First-principles data

Within r2SCAN-L, a lead-for-vanadium substitution (Pb_V) in tetragonal spinel MnV₂O₄ (I4₁/amd) (1-in-8 replacement) (remark: not the ground state; doubtful: the cells may differ in a second way, such as a distortion that only some of them made, so their differences needn't come from the stated change) is found to have a density of electronic states g(E) within roughly 0.4 eV on either side of the Fermi level of 0.436 states/eV per atom.
La₂Rh₃ZnGe₄ (P4̄m2) was studied in BEEF-vdW, where its density of electronic states g(E) within roughly 0.4 eV on either side of the Fermi level equals 0.634 states/eV per atom.
Within DFT-LDA, a neutral manganese-on-vanadium antisite defect (Mn_V) (next to 1 Cr, 4 Mn and 9 V) in V₄CrMn (P4/mmm) (24-atom simulation cell) is found to have a density of electronic states g(E) within roughly 0.4 eV on either side of the Fermi level of 0.844 states/eV per atom.
Within HSE, Ru₂CoNi₃Al₆ (P3m1) is found to have a density of electronic states g(E) within roughly 0.4 eV on either side of the Fermi level of 0.362 states/eV per atom.
Cr₂Ta₂C₃ (P1̄) was studied in DFT-LDA, where its density of electronic states g(E) within roughly 0.4 eV on either side of the Fermi level equals 0.503 states/eV per atom.
Within GGA-PBEsol, a hydrogen-for-oxygen substitution (H_O) in Bi₂O₂Te (I4/mmm) (x_H = 25%) (remark: doubtful: the average over energy may be far from the value at the Fermi level itself, and can even change the other way) is found to have a density of electronic states g(E) within roughly 0.4 eV on either side of the Fermi level of 0.333 states/eV per atom.
A neutral tantalum-on-silicon antisite defect (Ta_Si) in Ta₂SiGe (Pmm2) (32-atom simulation cell) was studied in r²SCAN, where its density of electronic states g(E) within roughly 0.4 eV on either side of the Fermi level equals 0.397 states/eV per atom.
Within SCAN+rVV10, LaPd₃Ni₂ (P6/mmm) is found to have a density of electronic states g(E) within roughly 0.4 eV on either side of the Fermi level of 0.983 states/eV per atom.